| compound | case | functional | remark | result |
|---|---|---|---|---|
| Pm-3m TbHg(100) deposited on R-3m CuAlO2(01-12) | - | r²SCAN+rVV10 with HSE06 band edges | this method failed a lab check: a barrier's change between two metals on one substrate; 4f levels left out | electron barrier 0.98 eV; hole barrier 2.51 eV |
| InSb channel with an a-La0.7Al0.3O1.5 dielectric | - | r²SCAN with hybrid band edges | a learned potential made the glass; this method failed its lab check | electron barrier 3.241 eV; hole barrier 2.249 eV |
| P63/mmc Hf(10-10) deposited on I4/m Ga2Te5(100) | - | r²SCAN+rVV10 with HSE06 band edges | this method failed a lab check: a barrier's change between two metals on one substrate | electron barrier 0.66 eV; hole barrier 0.83 eV |
| film of Pt3Te4 on 4H-SiC(0001) | - | r²SCAN with HSE06 band edges | this method failed its lab check | electron barrier 1.09 eV; hole barrier 2.05 eV |
| Pt(111) in contact with WO3(001) | - | r²SCAN+rVV10 with HSE06 band edges | - | electron barrier 0.36 eV |
| Ga_Ge substitutional impurity at the TiGe2(010)∥Ge(001) interface | 1.24·10¹⁴ at./cm² | HSE06 | an idealized interface; the same calculation in r2SCAN failed its lab check | electron barrier 0.69 eV; hole barrier 0.06 eV |
| I4/mmm TiGa3(001) deposited on I-4 Cu2ZnGeTe4(001) | - | r²SCAN+rVV10 with HSE06 band edges | this method failed a lab check: a barrier's change between two metals on one substrate | electron barrier 0.04 eV; hole barrier 0.35 eV |
| TiN(001) in contact with LiNbO3(11−20) | - | r²SCAN+rVV10 with HSE06 band edges | - | electron barrier 0.86 eV |
| film of TaAl3 on Si(100) | - | r²SCAN with HSE06 band edges | this method failed its lab check | electron barrier 0.35 eV; hole barrier 0.77 eV |
| Rh(001) in contact with quartz-type SiO2(0001) | - | r²SCAN+rVV10 with HSE06 band edges | - | electron barrier 2.87 eV |
| film of YAs on ZnTe(110) | - | r²SCAN with HSE06 band edges | this method failed a lab check: a barrier's change between two contacts on one III–V crystal; this method failed a lab check: a barrier's change between two nitrides or other such compounds on Si or Ge | electron barrier 0.69 eV; hole barrier 1.27 eV |
| monolayer GaSe on TaSe2 | - | r²SCAN+rVV10 with HSE06 band edges | this method failed a lab check: a barrier's change between two contacts, against spectra | electron barrier 2.055 eV; hole barrier 0.932 eV |